Calculated properties

Q: What does LDA give for the $\mathrm{Mo_{Zr}}^{0}$ defect in orthorhombic Zr$_{2}$MoGe$_{6}$ in C222, #21 (36-atom host supercell, chemical potentials taken from the elemental phases) (remark: doubtful: it includes the strain energy of another functional's geometry)?
A: The formation energy is 1.79 eV.